## RhSi in P213
PBEsol on rescaled r2SCAN geometries results
remark: not checked against measurements
area-normalised bulk conductance in the ballistic limit ([10-1] direction, 300 K): 0.101 ×10¹⁵ S/m²